Simulation summary

Crystal; Space group; System; Functional; Remark; Average electron effective mass [m_e]
ordered In0.5Ga0.5AlSe3; Cm, monoclinic; (001) biaxial strain, ε = +2.4%; GLLB-SC; -; 0.31
Cs2LiInCl6; R-3m; -; PBE; -; 0.75
Ba4InNbO8; C2/m, monoclinic; under 6 GPa; PBE; doubtful; 2.26
ordered HfS1.6Se0.4; P-3m1, trigonal; -; PBEsol; -; 0.50
ScIn2GaO6; R3; -; PBE; -; 0.28
ordered Hf0.25Ti0.75O2; Cm, monoclinic; -; GFN1-xTB (tight binding); doubtful; 2.95
Cu3NbTe2S2; Cmm2, orthorhombic; -; rSCAN; -; 0.96
BaCd2P2; P-3m1, trigonal; -; PBE; doubtful; 0.15